Q: What does HISS give for As2SSc3 (space group Immm) (under an applied pressure of 20 GPa)?
A: The DOS near EF (about ±0.2 eV) is 0.183 states/eV per atom.